Calculated properties

We ran revTPSS on the neutral Na self-interstitial (Na<sub>i</sub>) in ordered Na<sub>0.5</sub>Li<sub>0.5</sub>NbO<sub>3</sub> (R3) (40-site supercell, all Δμ = 0 relative to the elemental phases) (remark: doubtful: it includes the strain energy of another functional's geometry) and found that its formation energy is 0.45 eV.

When a free-standing 2D crystal of α-PbO (P4/nmm) (number of layers: 2) is calculated with PW91, the ionisation energy is 4.32 eV.

We ran GGA-PBEsol on the (110) surface of Na3Cl2Br (I4/mmm) (8.6 Å film) and found that its surface energy per unit area is 0.15 J/m2.

When a (001) slab of monoclinic Ag<sub>2</sub>CO<sub>3</sub> (4.9 Å slab) is calculated with r²SCAN, the conduction band minimum below the vacuum level is 4.11 eV.

We ran GGA-PBE on N substituting for O (site 1 of 3) in KLaTa2O6 (Cmmm) (1 in 18) and found that its average DOS within approximately ±0.4 eV of the Fermi level is 0.246 states/eV per atom.

When Ag1 Na3 O12 Sb2 Ta2 (R3) is calculated with GGA-PBE, the V/N is 12.1 Å^3/atom.

We ran AM05 on a (11-20) film of NiAs (about 7 Å thick, with Fe for the outermost Ni) and found that its average DOS within approximately ±0.2 eV of the Fermi level is 0.771 states/eV per atom, its degree of spin polarisation around E<sub>F</sub> is -24.07 % and its maximum spin magnetic moment on a single atom is 1.544 Bohr magnetons.

We ran r²SCAN on a (001) slab of tetragonal BaO<sub>2</sub> (I4/mmm) (3.4 Å slab) and found that its surface energy per unit area is 0.37 J/m2.

When a Cl atom occupying a Se lattice site (Cl<sub>Se</sub>) (site 1 of 4) in Se2 Si1 (P2<sub>1</sub>/c) (dopant: Cl, 3.12%) is calculated with PBE+D3, the total spin moment per cell is 1 Bohr magnetons and the maximum spin magnetic moment on a single atom is 0.605 Bohr magnetons.

When a neutral H interstitial in Ti8C5 (R-3m) (26-atom cell) is calculated with GGA-PBE, the average DOS within approximately ±0.4 eV of the Fermi level is 0.480 states/eV per atom.

We ran GGA-PBEsol on a (110) slab of Al1 Cu1 (P4/mmm) (11.8 Å slab) and found that its surface energy per unit area is 1.29 J/m2.

We ran PET-MAD-S 1.6 (machine-learned potential) on a Bi atom occupying a Ta lattice site (Bi<sub>Ta</sub>) in N4 Nb2 Ta1 Ti1 (P3m1) (sublattice concentration 1/4) and found that its substitutional energy is 7.20 eV.

When zincblende GeC (F-43m) is calculated with PET-OMAD-S (machine-learned potential), the V/N is 11.9 Å^3/atom.

When ordered Hf<sub>0.625</sub>Zr<sub>0.375</sub>Si (C2) is calculated with r²SCAN, the computed VBM–CBM gap is 0.00 eV.

We ran GGA-PBEsol on a (100) slab of ordered PtGe<sub>0.5</sub>Si<sub>0.5</sub> (Pmn2<sub>1</sub>) (5.4 Å slab) and found that its average DOS within approximately ±0.2 eV of the Fermi level is 0.440 states/eV per atom.

When Al2 Nb1 Ni1 (I-4m2) is calculated with GGA-PBEsol, the unit-cell parameter a is 3.773 angstrom, the unit cell dimension c is 8.097 angstrom, the density ρ is 5.923 g/cm3, the average nearest-neighbor distance is 2.668 angstrom and the minimum interatomic distance is 2.668 angstrom.

We ran GGA-PBE on the (001) surface of wulfenite (PbMoO4) (I41/a) (12.3 Å film) and found that its surface energy per unit area is 0.21 J/m2.

When Be1 S1 Te1 Zn1 (Cm) is calculated with GGA-PBEsol, the minimum interatomic distance is 2.114 angstrom.

We ran optB88-vdW on a free-standing 2D crystal of As1 Ga1 P2 (Cm) (number of layers: 2) (remark: doubtful) and found that its WF is 5.78 eV.

When a (100) slab of Ag3 Mg1 (I4/mmm) (4.1 Å slab) is calculated with GGA-PBE (remark: doubtful), the average DOS within approximately ±0.2 eV of the Fermi level is 0.366 states/eV per atom.

We ran r²SCAN on SrTaO3 (R-3m) and found that its average DOS within approximately ±0.4 eV of the Fermi level is 0.224 states/eV per atom.

We ran mBJ on a Cd atom occupying a Li lattice site (Cd<sub>Li</sub>) in Cl3 Cs1 Li2 (Cmcm) (sublattice concentration 1/8) and found that its total spin moment per cell is 1 Bohr magnetons and its maximum spin magnetic moment on a single atom is 0.310 Bohr magnetons.

When ordered Al<sub>0.75</sub>In<sub>0.25</sub>P<sub>0.5</sub>As<sub>0.25</sub>Sb<sub>0.25</sub> (Pmm2) is calculated with PET-OMat-S (machine-learned potential), the bulk elastic modulus is 63 GPa.

When BaPb (Cmcm) is calculated with GGA-PBEsol (remark: doubtful), the Fermi-surface average of v<sub>F</sub> is 3.632 10⁵ m/s.